Calculated properties

r2SCAN+rVV10 gives a shorted capacitor of polar (Pca21) Hf0.5Zr0.5O2 (001) between Ti-ended TiN(111) electrodes (8 cation planes thick, ordered alloy, rock-salt TiN strained to fit the film, abrupt single-domain model, polarization counted from cubic fluorite, polarized from bottom to top, with one O vacancy in the outermost layer at the top interface, one per 79 Å², neutral cell, planes counted from the interface that the polarization points away from) (remark: not checked against measurements; the film became distorted at an interface) a layer-averaged cation Bader charge (cation layer 1) of 2.19 e, a layer-averaged cation Bader charge (cation layer 2) of 2.67 e, a layer-averaged cation Bader charge (cation layer 3) of 2.67 e, a layer-averaged cation Bader charge (cation layer 4) of 2.67 e, a layer-averaged cation Bader charge (cation layer 5) of 2.67 e and a layer-averaged cation Bader charge (cation layer 6) of 2.63 e.
r2SCAN+rVV10 gives a shorted capacitor of tetragonal (P4mm) BaTiO3 (001) between RuO2-ended SrRuO3(001) electrodes (17 cation planes thick, ending in BaO, at -2% biaxial strain, cubic perovskite SrRuO3 strained to fit the film, abrupt single-domain model, planes counted from the interface that the polarization points away from) (remark: not checked against measurements) a layer-averaged cation Bader charge (cation layer 1) of 1.57 e, a layer-averaged cation Bader charge (cation layer 2) of 2.28 e, a layer-averaged cation Bader charge (cation layer 3) of 1.56 e, a layer-averaged cation Bader charge (cation layer 4) of 2.29 e, a layer-averaged cation Bader charge (cation layer 5) of 1.56 e and a layer-averaged cation Bader charge (cation layer 6) of 2.29 e.
r2SCAN+rVV10 predicts that a shorted thin-film capacitor of wurtzite-structured Al0.67Sc0.33N(0001) with Si-terminated NiSi2(111) as top and bottom electrodes (8 cation planes thick, ordered alloy with zigzag chains of the rarer cation, fluorite-type NiSi2 strained to fit the film, abrupt single-domain model, polarized from bottom to top, with one N moved from the film's outermost layer into the electrode at the top interface, one per 83 Å², neutral cell, planes counted from the interface that the polarization points away from) (remark: not checked against measurements) has a layer-averaged cation Bader charge (cation layer 1) of 2.22 e, a layer-averaged cation Bader charge (cation layer 2) of 2.23 e, a layer-averaged cation Bader charge (cation layer 3) of 2.23 e, a layer-averaged cation Bader charge (cation layer 4) of 2.23 e, a layer-averaged cation Bader charge (cation layer 5) of 2.23 e and a layer-averaged cation Bader charge (cation layer 6) of 2.22 e.
r2SCAN+rVV10 predicts that the Ru/o-Hf0.5Zr0.5O2/Ru stack in short circuit ((111)-oriented Pca2_1 film, (0001)-oriented metal) (6 cation planes thick, ordered alloy, hcp Ru strained to fit the film, abrupt single-domain model, polarization counted from cubic fluorite, with 1/2 N added for each outermost cation at its top interface, polarized toward the top interface, planes counted from the interface that the polarization points away from) (remark: not checked against measurements) has a layer-averaged cation Bader charge (cation layer 1) of 2.57 e, a layer-averaged cation Bader charge (cation layer 2) of 2.67 e, a layer-averaged cation Bader charge (cation layer 3) of 2.67 e, a layer-averaged cation Bader charge (cation layer 4) of 2.67 e, a layer-averaged cation Bader charge (cation layer 5) of 2.67 e and a layer-averaged cation Bader charge (cation layer 6) of 2.58 e.
r2SCAN+rVV10 gives a shorted thin-film capacitor of wurtzite-structured AlN(0001) with Si-terminated NiSi2(001) as top and bottom electrodes (8 cation planes thick, fluorite-type NiSi2 strained to fit the film, abrupt single-domain model, planes counted from the interface that the polarization points away from) (remark: not checked against measurements; an electrode reconstructed) a layer-averaged cation Bader charge (cation layer 1) of 2.39 e, a layer-averaged cation Bader charge (cation layer 2) of 2.39 e, a layer-averaged cation Bader charge (cation layer 3) of 2.40 e, a layer-averaged cation Bader charge (cation layer 4) of 2.40 e, a layer-averaged cation Bader charge (cation layer 5) of 2.40 e and a layer-averaged cation Bader charge (cation layer 6) of 2.40 e.
r2SCAN+rVV10 gives the short-circuited ZrB2/wz-Al0.75Sc0.25N/ZrB2 heterostructure (Zr-terminated electrodes, all layers (0001)-oriented) (8 cation planes thick, ordered alloy with zigzag chains of the rarer cation, AlB2-type ZrB2 strained to fit the film, abrupt single-domain model, planes counted from the interface that the polarization points away from) (remark: not checked against measurements) a layer-averaged cation Bader charge (cation layer 1) of 2.21 e, a layer-averaged cation Bader charge (cation layer 2) of 2.26 e, a layer-averaged cation Bader charge (cation layer 3) of 2.26 e, a layer-averaged cation Bader charge (cation layer 4) of 2.26 e, a layer-averaged cation Bader charge (cation layer 5) of 2.26 e and a layer-averaged cation Bader charge (cation layer 6) of 2.27 e.
r2SCAN+rVV10 gives the Mo/o-Hf0.5Zr0.5O2/Mo stack in short circuit ((001)-oriented Pca2_1 film, (110)-oriented metal) (8 cation planes thick, ordered alloy, bcc Mo strained to fit the film, abrupt single-domain model, polarization counted from cubic fluorite, polarized from bottom to top, with one O moved from the film's outermost layer into the electrode at the bottom interface, one per 79 Å², neutral cell, planes counted from the interface that the polarization points away from) (remark: not checked against measurements; the moved atom left the layer that it was put in) a layer-averaged cation Bader charge (cation layer 1) of 2.40 e, a layer-averaged cation Bader charge (cation layer 2) of 2.67 e, a layer-averaged cation Bader charge (cation layer 3) of 2.67 e, a layer-averaged cation Bader charge (cation layer 4) of 2.67 e, a layer-averaged cation Bader charge (cation layer 5) of 2.67 e and a layer-averaged cation Bader charge (cation layer 6) of 2.67 e.
r2SCAN+rVV10 gives the Pt/o-Hf0.5Zr0.5O2/Pt stack in short circuit ((001)-oriented Pca2_1 film, (111)-oriented metal) (abrupt monodomain MFM stack, ordered alloy of 8 cation layers, fcc Pt strained to the ferroelectric's lattice, P with respect to cubic fluorite, layers numbered from tail to head of P) (remark: not checked against measurements; the electrode is strained by up to 5.7%; an electrode reconstructed) a layer-averaged cation Bader charge (cation layer 1) of 2.62 e, a layer-averaged cation Bader charge (cation layer 2) of 2.67 e, a layer-averaged cation Bader charge (cation layer 3) of 2.67 e, a layer-averaged cation Bader charge (cation layer 4) of 2.67 e, a layer-averaged cation Bader charge (cation layer 5) of 2.67 e and a layer-averaged cation Bader charge (cation layer 6) of 2.67 e.
r2SCAN+rVV10 predicts that a shorted capacitor of tetragonal (P4mm) KNbO3 (001) between RuO2-ended SrRuO3(001) electrodes (17 cation planes thick, ending in KO, cubic perovskite SrRuO3 strained to fit the film, abrupt single-domain model, planes counted from the interface that the polarization points away from) (remark: not checked against measurements) has a layer-averaged cation Bader charge (cation layer 1) of 0.84 e, a layer-averaged cation Bader charge (cation layer 2) of 2.85 e, a layer-averaged cation Bader charge (cation layer 3) of 0.83 e, a layer-averaged cation Bader charge (cation layer 4) of 2.86 e, a layer-averaged cation Bader charge (cation layer 5) of 0.83 e and a layer-averaged cation Bader charge (cation layer 6) of 2.86 e.
r2SCAN+rVV10 gives a shorted capacitor of polar (Pca21) ZrO2 (001) between Pd(111) electrodes (8 cation planes thick, fcc Pd strained to fit the film, abrupt single-domain model, polarization counted from cubic fluorite, planes counted from the interface that the polarization points away from) (remark: not checked against measurements; the electrode is strained by up to 5.9%) a layer-averaged cation Bader charge (cation layer 1) of 2.60 e, a layer-averaged cation Bader charge (cation layer 2) of 2.68 e, a layer-averaged cation Bader charge (cation layer 3) of 2.68 e, a layer-averaged cation Bader charge (cation layer 4) of 2.68 e, a layer-averaged cation Bader charge (cation layer 5) of 2.68 e and a layer-averaged cation Bader charge (cation layer 6) of 2.68 e.
r2SCAN+rVV10 predicts that a wurtzite Al0.67Sc0.33N(0001) thin-film capacitor with its top and bottom Al(111) electrodes shorted together (8 cation planes thick, ordered alloy with zigzag chains of the rarer cation, fcc Al strained to fit the film, abrupt single-domain model, with 1/3 N added for each outermost cation at its top interface, polarized away from the top interface, planes counted from the interface that the polarization points away from) (remark: not checked against measurements; an electrode reconstructed) has a layer-averaged cation Bader charge (cation layer 1) of 2.23 e, a layer-averaged cation Bader charge (cation layer 2) of 2.23 e, a layer-averaged cation Bader charge (cation layer 3) of 2.22 e, a layer-averaged cation Bader charge (cation layer 4) of 2.23 e, a layer-averaged cation Bader charge (cation layer 5) of 2.23 e and a layer-averaged cation Bader charge (cation layer 6) of 2.23 e.
r2SCAN+rVV10 gives a wurtzite Al0.67Sc0.33N(0001) thin-film capacitor with its top and bottom Cu(111) electrodes shorted together (8 cation layers thick, ordered alloy with zigzag minority-cation chains, fcc Cu strained to match the film, abrupt interfaces, single domain, layers numbered from the interface the polarization points away from) (remark: not checked against measurements) a layer-averaged cation Bader charge (cation layer 1) of 2.22 e, a layer-averaged cation Bader charge (cation layer 2) of 2.24 e, a layer-averaged cation Bader charge (cation layer 3) of 2.24 e, a layer-averaged cation Bader charge (cation layer 4) of 2.24 e, a layer-averaged cation Bader charge (cation layer 5) of 2.24 e and a layer-averaged cation Bader charge (cation layer 6) of 2.24 e.